First-principles data

Formula  Case  Theory  Remark  Result
amorphous HfO2 with 6.7 OH per nm²  reaction [CHO2]* + Hf(NMe2)4 → NMe2* + [CHO2]Hf(NMe2)3* (Hf(NMe2)4 = tetrakis(dimethylamido)hafnium) at a full inhibitor layer of HCOOH (bound by HCOOH + OH* → CHO2* + H2O; 6.7 per nm²), less one molecule per cell,, 1.19 nm² cell, gas at 10 Pa  transition-state theory on optB88-vdW//r²SCAN+rVV10  not checked against measurements; from a constrained structure, not a true saddle; one patch of a glass that a learned potential made; with estimated vibrations  log10 of the forward rate constant from the adsorbed state (s⁻¹) at 250 °C 11.6
clean W(110) surface  reaction Ta(NtBu)(NMe2)3 → Ta(NtBu)(NMe2)2* + NMe2* (Ta(NtBu)(NMe2)3 = (tert-butylimido)tris(dimethylamido)tantalum) at a full inhibitor layer of butanethiol (bound by BuSH → C4H9S* + ½ H2; 6.1 per nm²), 1.48 nm² supercell, gas pressure 10 Pa  transition-state theory on optB88-vdW//r²SCAN+rVV10  not checked against measurements; from a constrained structure, not a true saddle; with estimated vibrations  log10 of the forward rate constant from the adsorbed state (s⁻¹) at 250 °C -75.9
clean Ru(0001) surface  reaction Ru(tmm)(CO)3 → Ru(tmm)(CO)3* (between the inhibitors; Ru(tmm)(CO)3 = tricarbonyl(trimethylenemethane)ruthenium) at a full inhibitor layer of FC6H4NH2 (bound by FC6H4NH2 → C6H5NF* + ½ H2; 2.5 per nm²), less one molecule per cell,, 1.57 nm² supercell, gas pressure 10 Pa  transition-state theory on optB88-vdW//r²SCAN+rVV10  not checked against measurements; from a constrained structure, not a true saddle; the top may be a constrained point on the way into the layer; with estimated vibrations  log10 of the forward rate constant from the adsorbed state (s⁻¹) at 250 °C 9.3
clean Cu(111) surface  reaction Si2Cl6 → Si2Cl5* + Cl* at a full inhibitor layer of aniline (bound by aniline → C6H6N* + ½ H2; 5.4 per nm²), less one molecule per cell,, 1.48 nm² supercell, gas pressure 10 Pa  transition-state theory on optB88-vdW//r²SCAN+rVV10  not checked against measurements; an unconfirmed saddle; the inhibitors move aside, over an unknown barrier; with estimated vibrations  log10 of the forward rate constant from the adsorbed state (s⁻¹) at 400 °C -4.4
a-SiO2 slab with 4.1 surface OH per nm²  reaction O-[C3H9Si]* + GaCl3 → O-GaCl2* + [C3H9Si]Cl at a full inhibitor layer of (dimethylamino)trimethylsilane (bound by SiMe3(NMe2) + H* → SiC3H9* + C2H7N; 2.8 per nm²), less one molecule per cell,, 1.45 nm² supercell, gas pressure 10 Pa  transition-state theory on ωB97M-V//r²SCAN+rVV10  not checked against measurements; one patch of a glass that a learned potential made; the slab has a lower form; with estimated vibrations  log10 of the forward rate constant from the adsorbed state (s⁻¹) at 250 °C -1.7